First-principles data

formula  space group  system  functional  result
Cl6IrMn  C2  sheet, 1L  r²SCAN+rVV10  ionization potential 6.65 eV
Cu4Ni2Pd  P-1  -  BEEF-vdW  density of electronic states g(E) within roughly 0.4 eV on either side of the Fermi level 0.889 states/eV per atom